GGA-PBEsol run on ZrHfGe₂O₈ (space group I4̄m2), biaxial ε∥ = +1.6%, (100) plane (remark: without LO-TO splitting) finished: highest phonon wavenumber at q = 0 (without LO–TO splitting) = 864 cm^-1
PET-OMAD-S (machine-learned potential) run on Mo₂BP (space group P6₃/mmc) (remark: without LO-TO splitting) finished: highest phonon wavenumber at q = 0 (without LO–TO splitting) = 611 cm^-1
r²SCAN run on Ba2HfZrO6 (space group Fm-3m), -1% biaxial strain in the (001) plane (remark: without LO-TO splitting) finished: highest phonon wavenumber at q = 0 (without LO–TO splitting) = 835 cm^-1
SevenNet-l3i5+D3(BJ) (machine-learned potential) run on AlGa₄AgSe₈ (space group P4̄2m) (remark: without LO-TO splitting) finished: highest phonon wavenumber at q = 0 (without LO–TO splitting) = 371 cm^-1
r²SCAN run on KFrBr₂ (space group R3̄m) (remark: without LO-TO splitting) finished: highest phonon wavenumber at q = 0 (without LO–TO splitting) = 115 cm^-1
r²SCAN run on Al₅CoY (space group P4/mmm), [100] axis strained by +3%, remaining dimensions unchanged (remark: without LO-TO splitting) finished: highest phonon wavenumber at q = 0 (without LO–TO splitting) = 394 cm^-1
GGA-PBEsol run on In₂Ir₂B (space group Immm) (remark: without LO-TO splitting) finished: highest phonon wavenumber at q = 0 (without LO–TO splitting) = 626 cm^-1
optB88-vdW run on Ga₃BSb₄ (space group P4̄m2) (remark: without LO-TO splitting) finished: highest phonon wavenumber at q = 0 (without LO–TO splitting) = 461 cm^-1